According to HSE06 hybrid DFT, a N substitutional on C adjacent to an O substitutional on C in 4H-SiC (4H polytype, charge 0, spin 1/2, on the hexagonal site of C and the quasi-cubic site of C, about Cs symmetry, nucleus: Si with 2 C at 1.87 Å and 1 Si at 2.47 Å, with the most spin) (remark: this charge is never the stable one) has a net spin on the atom (in its Voronoi cell) of 0.475 electrons, a net s spin on the atom (in its PAW sphere) of 0.076 electrons, a net p spin on the atom (in its PAW sphere) of 0.182 electrons and a net d spin on the atom (in its PAW sphere) of -0.001 electrons.
According to scalar-relativistic r²SCAN, the isolated neutral As–Ag diatomic system (lowest electronic state found) has an energy of the next electron configuration found above the lowest (0.3 Å apart) of 0.96 eV, an energy of the next electron configuration found above the lowest (0.4 Å apart) of 0.06 eV, an energy of the next electron configuration found above the lowest (1 Å apart) of 0.53 eV, an energy of the next electron configuration found above the lowest (1.1 Å apart) of 0.15 eV, an energy of the next electron configuration found above the lowest (1.2 Å apart) of 0.34 eV and an energy of the next electron configuration found above the lowest (1.3 Å apart) of 0.70 eV.
According to RPBE//rev-vdW-DF2, Al(acac)(CH3)2(ads) on Co(0001) (acac: acetylacetonate) (remark: the same calculation in rev-vdW-DF2 missed its lab check) has an adsorption energy (negative if bound) of 1.32 eV and a formation energy (against Al(s), CH4(g), H2O(g) and H2(g)) of 7.11 eV.
At the G₀W₀@r²SCAN + r²SCAN relaxation energies level, a Cl substitutional on F in CaF2 (space group Fm-3m) (remark: the carriers may be the host's own; a charge may not be stable; the host's gap may be too narrow; not converged with the cell's size; not checked against measurements) shows a transition level above valence band (+2/+1) of 2.77 eV and a transition level above valence band (+1/0) of 2.10 eV.
According to transition-state theory on r²SCAN+rVV10, the etch step (*O)SiF3 + HCl(g) → *OH + SiClF3(g) (HCl breaking the last Si-O back bond; once the site has reacted with 2 HF) on amorphous SiO2 with an OH coverage of 4.1 nm⁻² (at a site where one Si atom starts bonded to F at 1.56, F at 1.57, F at 1.57, O at 1.60 Å, 1.45 nm² cell) (remark: this method missed its lab check on barriers; one patch of a glass that a learned potential made; one site of one small amorphous model; the surface is metastable, as it has a lower form) has a log10 of the rate of crossing the barrier in s⁻¹ (from the gas at 1 Torr, per free site, 25 °C) of -14.1, a log10 of the rate of crossing the barrier in s⁻¹ (from the gas at 1 Torr, per free site, 250 °C) of -7.2, a log10 of the rate of crossing the barrier in s⁻¹ (from the gas at 1 Torr, per free site, 600 °C) of -3.4, a log10 of the rate constant of crossing the barrier in s⁻¹ (from the adsorbed state, 25 °C) of -10.6, a log10 of the rate constant of crossing the barrier in s⁻¹ (from the adsorbed state, 250 °C) of -1.1 and a log10 of the rate constant of crossing the barrier in s⁻¹ (from the adsorbed state, 600 °C) of 3.9.
According to LDA on r²SCAN+rVV10 geometries, H in place of O at the 180° domain wall on (010) in polar orthorhombic (Pca21) Hf0.5Zr0.5O2 (with the tetragonal pattern reversed and the polar layers in register, which is locally Pbca, cations ordered in planes that alternate along c, charge +1, defect at (0.25, 0.25, 0.25) of the non-polar parent's cell, 4-fold O site, one defect per 53 Å² of wall) (remark: not checked against measurements; uncorrected for its images' field, which can attract the wall) has a binding energy to the wall (positive if they attract) of 0.000 eV and a size of its energy difference between the two domains of 0.006 eV.
According to PBE0-D3(BJ) on r²SCAN+rVV10 geometries, the reaction As-As + H2O → As-OH + H-As of one molecule with one As-As bond in amorphous-phase As2Se3 (at one 2.48 Å bond picked as typical, with the attacked As bonded to 2 Se and 1 As, and the leaving As to 2 Se and 1 As at angles of 87° and 88° to the bond) (remark: the same calculation in r2SCAN+rVV10 missed its lab check on reaction energies; a learned potential made the glass) has a reaction energy (from the free gas and the empty glass, negative if favourable) of 0.97 eV.
According to DD-RSH-CAM, a Ce substitutional on Zr in m-ZrO2 has a distance from the Ce atom to its nearest neighbour, O (charge +2) of 2.13 Å, a displacement of the Ce atom from the lattice site (charge +2) of 0.22 Å, a distance from the Ce atom to its nearest neighbour, O (charge 0) of 2.13 Å, a displacement of the Ce atom from the lattice site (charge 0) of 0.05 Å, a distance from the Ce atom to its nearest neighbour, O (charge -1) of 2.24 Å and a displacement of the Ce atom from the lattice site (charge -1) of 0.10 Å.
At the r²SCAN with HSE06 band edges level, a Mo substitutional on Ga in GaAl7N8 (space group Cm) (an ordered alloy, in the growth that favours it most, with chemical potentials relative to the elements of -0.16 eV for Mo and -0.27 eV for Ga) (remark: an unsure finite-size correction; not checked against measurements) shows a formation energy with Fermi level at valence band top (charge +3) of -3.06 eV and a formation energy with Fermi level at valence band top (charge -3) of 19.28 eV.
At the PBE0-D3(BJ) level, the gas-phase reaction BiEt → Bi + Et shows a Bi-C distance to the leaving ligand in the reactant of 2.271 Å, a total Wiberg-Mayer bond order to the leaving ligand of 0.96, a relaxed force constant of the bond that breaks of 165 N/m, a Bader charge on the leaving ligand in the reactant of -0.28 e and an electronic dissociation energy to unrelaxed fragments of 204 kJ/mol.
At the B2GP-PLYP-D3(BJ)//ωB97X-D3(BJ) level, the gas-phase dissociative ionization e⁻ + SiCl(NHMe) → SiCl + NHMe⁺ (rearranged) + 2 e⁻ (remark: not checked against measurements) shows a thermochemical threshold energy at 0 K of 10.23 eV.
According to r²SCAN-D4//ωB97X-D3(BJ), the dissociation of GeI2 into GeI and I in the gas phase (remark: not checked against measurements) has a bond dissociation energy at 0 K of 2.73 eV.
According to r2SCAN meta-GGA, interstitial H in wurtzite AlN (space group P63mc) (net spin 0 μB at charge +1 and 1 μB at charge 0, in a metastable form at charge +1) (remark: one charge is never the lowest (negative U); this method missed its lab check) has a transition level above valence band (+1/0) of 3.23 eV and a transition level below conduction band (+1/0) of 1.67 eV.
According to r2SCAN meta-GGA, Mg_Rh at the (110) APB in RhAl (space group Pm-3m) (with a shift of 1/2[1-11], after sliding sideways from the ideal structure) (remark: not checked against measurements) has a segregation energy (on the site nearest the fault plane, negative if bound) of -1.201 eV.
At the r²SCAN+rVV10 level, HNMe2 adsorbed on bare MgO(100) (coverage 0.71 per nm², intact) shows a net Bader charge on the adsorbate of -0.03 e and a vacuum level shift on adsorption of -0.41 eV.
At the ωB97M-V//ωB97X-D3(BJ) level, the gas-phase dissociation B(SiH3)Cl2⁺ → B(SiH3)Cl⁺ + Cl (remark: not checked against measurements) shows a dissociation energy at 0 K of 2.16 eV.